Simulation summary

AgPr3Cu2Cl12 (silver praseodymium copper chloride) (space group P-6), temperature: 300 | PET-OMat, anharmonic (SCPH), on a structure that the potential relaxed and DFT didn't | anharmonicity score at 300 K for classical nuclei from SCPH with an ML potential 0.35
CuScSe2 (copper scandium selenide) (space group P2_1/m), temperature: 300 | PET-MAD, anharmonic (SCPH), on a structure that the potential relaxed and DFT didn't | anharmonicity score at 300 K for classical nuclei from SCPH with an ML potential 0.29